Crystal  Case  Functional  Remark  Result
vitreous Zn2SiO4  reaction Si-O + H2O → Si-OH + H-O of one molecule with one Si-O bond, at one 1.62 Å bond picked as typical, with the attacked Si bonded to 4 O, and the leaving O to 1 Si and 2 Zn at angles of 120° and 141° to the bond  transition-state theory on r2SCAN+rVV10  not checked against measurements; a learned potential made the glass; other bonds change too; may be several orders of magnitude too high; the search is unsure in glasses with a metal; the highest of 2 saddles; rough, as the saddle's unstable mode wasn't resolved; the attacked bond doesn't fully break; no tunnelling or back reaction  lg r at 25 °C (reaction frequency r per bond in s⁻¹, gas uptake equilibrated at 1 bar) -7.0
amorphous SiO2 with one OH group to six Si (modelled as Si36O75H6)  reaction Si-O + HF → Si-F + H-O of one molecule with one Si-O bond, at one 1.64 Å bond picked for a low transition state, with the attacked Si bonded to 4 O, and the leaving O to 2 Si at an angle of 120° to the bond  transition-state theory on r2SCAN+rVV10  not checked against measurements; the glass is a bond-switching model; counted from a lower form of the glass; no tunnelling or back reaction  lg r at 400 °C (reaction frequency r per bond in s⁻¹, gas uptake equilibrated at 1 bar) 1.6; lg r at 900 °C (reaction frequency r per bond in s⁻¹, gas uptake equilibrated at 1 bar) 3.3
vitreous Na2Si2O5  reaction Na-O + H2O → Na-OH + H-O of one molecule with one Na-O bond, at one 2.2 Å bond picked as typical, with the attacked Na bonded to 6 O, and the leaving O to 1 Si and 3 Na at angles of 93°, 103° and 124° to the bond  transition-state theory on r2SCAN+rVV10  not checked against measurements; a learned potential made the glass; other bonds change too; the search is unsure in glasses with a metal; the attacked bond doesn't fully break; no tunnelling or back reaction  lg r at 400 °C (reaction frequency r per bond in s⁻¹, gas uptake equilibrated at 1 bar) 2.1; lg r at 900 °C (reaction frequency r per bond in s⁻¹, gas uptake equilibrated at 1 bar) 3.4
amorphous SiBCN with 8% H (modelled as Si28B24N54C8H10)  reaction B-N + NH3 → B-NH2 + H-N of one molecule with one B-N bond, at one 1.45 Å bond picked as typical, with the attacked B bonded to 2 N and 1 C, and the leaving N to 1 B and 2 Si at angles of 104° and 116° to the bond  transition-state theory on r2SCAN+rVV10  not checked against measurements; the glass is a bond-switching model; other bonds change too; this glass's gap and easiest reactions may be those of defects; may be several orders of magnitude too high; the attacked bond doesn't fully break; no tunnelling or back reaction  lg r at 25 °C (reaction frequency r per bond in s⁻¹, gas uptake equilibrated at 1 bar) -43.8
amorphous SiOₓ with x = 1.5 (modelled as Si44O66)  reaction Si-Si + NH3 → Si-NH2 + H-Si of one molecule with one Si-Si bond, at one 2.42 Å bond picked for a low transition state, with the attacked Si bonded to 2 O and 2 Si, and the leaving Si to 2 O and 2 Si at angles of 101°, 105° and 125° to the bond  transition-state theory on r2SCAN+rVV10  not checked against measurements; the glass is a bond-switching model; other bonds change too; the search may have missed a lower form; no tunnelling or back reaction  lg r at 400 °C (reaction frequency r per bond in s⁻¹, gas uptake equilibrated at 1 bar) -8.9; lg r at 900 °C (reaction frequency r per bond in s⁻¹, gas uptake equilibrated at 1 bar) -3.0
amorphous Si2N2O  reaction Si-N + H2O → Si-OH + H-N of one molecule with one Si-N bond, at one 1.75 Å bond picked as typical, with the attacked Si bonded to 4 N, and the leaving N to 3 Si at angles of 90° and 151° to the bond  transition-state theory on r2SCAN+rVV10  not checked against measurements; a learned potential made the glass; other bonds change too; no tunnelling or back reaction  lg r at 400 °C (reaction frequency r per bond in s⁻¹, gas uptake equilibrated at 1 bar) -13.9; lg r at 900 °C (reaction frequency r per bond in s⁻¹, gas uptake equilibrated at 1 bar) -6.1
hydrogenated amorphous silicon, with 10% H (modelled as H12Si108)  reaction Si-Si + H2 → Si-H + H-Si of one molecule with one Si-Si bond, at one 2.43 Å bond picked for a low product, with the attacked Si bonded to 4 Si, and the leaving Si to 4 Si at angles of 62°, 91° and 119° to the bond  transition-state theory on r2SCAN+rVV10  not checked against measurements; a learned potential made the glass; some cells of the glass have a lower form; may be several orders of magnitude too high; the highest of 2 saddles; a higher saddle may lie on the way; no tunnelling or back reaction  lg r at 25 °C (reaction frequency r per bond in s⁻¹, gas uptake equilibrated at 1 bar) -16.3
B- and P-doped silica glass with B:P:Si = 3:2:14 (simulated as Si28B6P4O75)  reaction P-O + NH3 → P-NH2 + H-O of one molecule with one P-O bond, at one 1.56 Å bond picked for a low transition state, with the attacked P bonded to 4 O, and the leaving O to 1 B and 1 P at an angle of 110° to the bond  transition-state theory on r2SCAN+rVV10  not checked against measurements; the glass is a bond-switching model; other bonds change too; the highest of 2 saddles; includes a lasting rearrangement of the glass; no tunnelling or back reaction  lg r at 400 °C (reaction frequency r per bond in s⁻¹, gas uptake equilibrated at 1 bar) -1.9; lg r at 900 °C (reaction frequency r per bond in s⁻¹, gas uptake equilibrated at 1 bar) 1.4
vitreous Hf2Si2O5N2  reaction Hf-N + H2O → Hf-OH + H-N of one molecule with one Hf-N bond, at one 2.08 Å bond picked as typical, with the attacked Hf bonded to 5 O and 2 N, and the leaving N to 1 Si and 2 Hf at angles of 106° and 122° to the bond  transition-state theory on r2SCAN+rVV10  not checked against measurements; a learned potential made the glass; other bonds change too; may be several orders of magnitude too high; the search is unsure in glasses with a metal; the attacked bond doesn't fully break; no tunnelling or back reaction  lg r at 25 °C (reaction frequency r per bond in s⁻¹, gas uptake equilibrated at 1 bar) -14.2
vitreous MgAl2O4  reaction Al-O + H2O → Al-OH + H-O of one molecule with one Al-O bond, at one 1.78 Å bond picked as typical, with the attacked Al bonded to 4 O, and the leaving O to 3 Al at angles of 112° and 117° to the bond  transition-state theory on r2SCAN+rVV10  not checked against measurements; a learned potential made the glass; other bonds change too; may be several orders of magnitude too high; the search is unsure in glasses with a metal; rough, as the saddle's unstable mode wasn't resolved; the attacked bond doesn't fully break; a higher saddle may lie on the way; no tunnelling or back reaction  lg r at 25 °C (reaction frequency r per bond in s⁻¹, gas uptake equilibrated at 1 bar) -19.4
vitreous Al3O3N  reaction Al-O + H2O → Al-OH + H-O of one molecule with one Al-O bond, at one 1.72 Å bond picked as typical, with the attacked Al bonded to 3 O and 1 N, and the leaving O to 3 Al at angles of 109° and 144° to the bond  transition-state theory on r2SCAN+rVV10  not checked against measurements; a learned potential made the glass; other bonds change too; the search is unsure in glasses with a metal; rough, as the saddle's unstable mode wasn't resolved; the attacked bond doesn't fully break; includes a lasting rearrangement of the glass; no tunnelling or back reaction  lg r at 400 °C (reaction frequency r per bond in s⁻¹, gas uptake equilibrated at 1 bar) -6.7; lg r at 900 °C (reaction frequency r per bond in s⁻¹, gas uptake equilibrated at 1 bar) -1.9
vitreous Si3N4  reaction Si-N + H2S → Si-SH + H-N of one molecule with one Si-N bond, at one 1.74 Å bond picked as typical, with the attacked Si bonded to 4 N, and the leaving N to 3 Si at angles of 109° and 130° to the bond  transition-state theory on r2SCAN+rVV10  not checked against measurements; a learned potential made the glass; other bonds change too; the attacked bond doesn't fully break; no tunnelling or back reaction  lg r at 400 °C (reaction frequency r per bond in s⁻¹, gas uptake equilibrated at 1 bar) -30.5; lg r at 900 °C (reaction frequency r per bond in s⁻¹, gas uptake equilibrated at 1 bar) -15.7
vitreous ZrSiO4  reaction Zr-O + H2O → Zr-OH + H-O of one molecule with one Zr-O bond, at one 2.12 Å bond picked as typical, with the attacked Zr bonded to 7 O, and the leaving O to 3 Zr at angles of 109° and 132° to the bond  transition-state theory on r2SCAN+rVV10  not checked against measurements; a learned potential made the glass; other bonds change too; the search is unsure in glasses with a metal; rough, as the saddle's unstable mode wasn't resolved; the attacked bond doesn't fully break; includes a lasting rearrangement of the glass; no tunnelling or back reaction  lg r at 400 °C (reaction frequency r per bond in s⁻¹, gas uptake equilibrated at 1 bar) -4.7; lg r at 900 °C (reaction frequency r per bond in s⁻¹, gas uptake equilibrated at 1 bar) -0.3
vitreous SrTiO3  reaction Ti-O + H2O → Ti-OH + H-O of one molecule with one Ti-O bond, at one 1.83 Å bond picked as typical, with the attacked Ti bonded to 5 O, and the leaving O to 2 Ti and 2 Sr at angles of 90°, 94° and 129° to the bond  transition-state theory on r2SCAN+rVV10  not checked against measurements; a learned potential made the glass; other bonds change too; may be several orders of magnitude too high; the search is unsure in glasses with a metal; the attacked bond doesn't fully break; no tunnelling or back reaction  lg r at 25 °C (reaction frequency r per bond in s⁻¹, gas uptake equilibrated at 1 bar) -7.9
non-crystalline SiCN hydrogenated to 39 at.% H (cell formula Si36N22C28H54)  reaction Si-N + HBr → Si-Br + H-N of one molecule with one Si-N bond, at one 1.76 Å bond picked for a low transition state, with the attacked Si bonded to 1 H, 1 N and 2 C, and the leaving N to 3 Si at angles of 112° and 128° to the bond  transition-state theory on r2SCAN+rVV10  not checked against measurements; the glass is a bond-switching model; rough, as the saddle's unstable mode wasn't resolved; a higher saddle may lie on the way; no tunnelling or back reaction  lg r at 400 °C (reaction frequency r per bond in s⁻¹, gas uptake equilibrated at 1 bar) 2.3; lg r at 900 °C (reaction frequency r per bond in s⁻¹, gas uptake equilibrated at 1 bar) 3.5
vitreous HfAl2O5  reaction Al-O + NH3 → Al-NH2 + H-O of one molecule with one Al-O bond, at one 1.82 Å bond picked as typical, with the attacked Al bonded to 5 O, and the leaving O to 3 Al at angles of 98° and 132° to the bond  transition-state theory on r2SCAN+rVV10  not checked against measurements; a learned potential made the glass; other bonds change too; the search is unsure in glasses with a metal; the attacked bond doesn't fully break; no tunnelling or back reaction  lg r at 400 °C (reaction frequency r per bond in s⁻¹, gas uptake equilibrated at 1 bar) -17.8; lg r at 900 °C (reaction frequency r per bond in s⁻¹, gas uptake equilibrated at 1 bar) -8.5
vitreous InGaZnO4  reaction In-O + H2O → In-OH + H-O of one molecule with one In-O bond, at one 2.12 Å bond picked for a low transition state, with the attacked In bonded to 6 O, and the leaving O to 1 Zn and 2 In at angles of 116° and 138° to the bond  transition-state theory on r2SCAN+rVV10  not checked against measurements; a learned potential made the glass; other bonds change too; may be several orders of magnitude too high; the search is unsure in glasses with a metal; the attacked bond doesn't fully break; no tunnelling or back reaction  lg r at 25 °C (reaction frequency r per bond in s⁻¹, gas uptake equilibrated at 1 bar) 8.4
Si22C22O33H66 supercell representing low-k OSG (SiCOH) with one terminal methyl per Si  reaction Si-CH3 + NH3 → Si-NH2 + CH4 of one molecule with one Si-CH3 bond, at one 1.84 Å bond picked as typical, with the attacked Si bonded to 3 O and 1 C, and the leaving C to 3 H and 1 Si at angles of 109°, 111° and 113° to the bond  transition-state theory on r2SCAN+rVV10  not checked against measurements; the glass is a bond-switching model; other bonds change too; no tunnelling or back reaction  lg r at 400 °C (reaction frequency r per bond in s⁻¹, gas uptake equilibrated at 1 bar) -11.1; lg r at 900 °C (reaction frequency r per bond in s⁻¹, gas uptake equilibrated at 1 bar) -3.8
vitreous Al2SiO5  reaction Al-O + H2O → Al-OH + H-O of one molecule with one Al-O bond, at one 1.87 Å bond picked as typical, with the attacked Al bonded to 5 O, and the leaving O to 4 Al at angles of 84°, 123° and 138° to the bond  transition-state theory on r2SCAN+rVV10  not checked against measurements; a learned potential made the glass; other bonds change too; the search is unsure in glasses with a metal; the highest of 2 saddles; no tunnelling or back reaction  lg r at 400 °C (reaction frequency r per bond in s⁻¹, gas uptake equilibrated at 1 bar) -8.6; lg r at 900 °C (reaction frequency r per bond in s⁻¹, gas uptake equilibrated at 1 bar) -2.9
vitreous Ta2O5  reaction Ta-O + NH3 → Ta-NH2 + H-O of one molecule with one Ta-O bond, at one 2.02 Å bond picked as typical, with the attacked Ta bonded to 6 O, and the leaving O to 2 Ta at an angle of 167° to the bond  transition-state theory on r2SCAN+rVV10  not checked against measurements; a learned potential made the glass; other bonds change too; the search is unsure in glasses with a metal; rough, as the saddle's unstable mode wasn't resolved; the attacked bond doesn't fully break; a higher saddle may lie on the way; no tunnelling or back reaction  lg r at 400 °C (reaction frequency r per bond in s⁻¹, gas uptake equilibrated at 1 bar) -8.9; lg r at 900 °C (reaction frequency r per bond in s⁻¹, gas uptake equilibrated at 1 bar) -3.1
vitreous Zr2Al2O7  reaction Al-O + H2O → Al-OH + H-O of one molecule with one Al-O bond, at one 1.81 Å bond picked as typical, with the attacked Al bonded to 5 O, and the leaving O to 1 Al and 2 Zr at angles of 112° and 133° to the bond  transition-state theory on r2SCAN+rVV10  not checked against measurements; a learned potential made the glass; other bonds change too; may be several orders of magnitude too high; the search is unsure in glasses with a metal; rough, as the saddle's unstable mode wasn't resolved; the attacked bond doesn't fully break; a higher saddle may lie on the way; no tunnelling or back reaction  lg r at 25 °C (reaction frequency r per bond in s⁻¹, gas uptake equilibrated at 1 bar) -14.6
vitreous SiO2  reaction Si-O + NH3 → Si-NH2 + H-O of one molecule with one Si-O bond, at one 1.61 Å bond picked as typical, with the attacked Si bonded to 4 O, and the leaving O to 2 Si at an angle of 158° to the bond  transition-state theory on r2SCAN+rVV10  not checked against measurements; a learned potential made the glass; other bonds change too; may be several orders of magnitude too high; no tunnelling or back reaction  lg r at 25 °C (reaction frequency r per bond in s⁻¹, gas uptake equilibrated at 1 bar) -24.7
glassy phosphosilicate network of composition Si32P4O74 with 0.125 P atoms per Si  reaction P-O + NH3 → P-NH2 + H-O of one molecule with one P-O bond, at one 1.58 Å bond picked for a low transition state, with the attacked P bonded to 4 O, and the leaving O to 2 P at an angle of 132° to the bond  transition-state theory on r2SCAN+rVV10  not checked against measurements; the glass is a bond-switching model; other bonds change too; may be several orders of magnitude too high; rough, as the saddle's unstable mode wasn't resolved; no tunnelling or back reaction  lg r at 25 °C (reaction frequency r per bond in s⁻¹, gas uptake equilibrated at 1 bar) -20.8
vitreous Al2O3  reaction Al-O + H2O → Al-OH + H-O of one molecule with one Al-O bond, at one 1.78 Å bond picked as typical, with the attacked Al bonded to 5 O, and the leaving O to 3 Al at angles of 129° and 136° to the bond  transition-state theory on r2SCAN+rVV10  not checked against measurements; a learned potential made the glass; other bonds change too; may be several orders of magnitude too high; the search is unsure in glasses with a metal; rough, as the saddle's unstable mode wasn't resolved; the attacked bond doesn't fully break; a higher saddle may lie on the way; no tunnelling or back reaction  lg r at 25 °C (reaction frequency r per bond in s⁻¹, gas uptake equilibrated at 1 bar) -23.0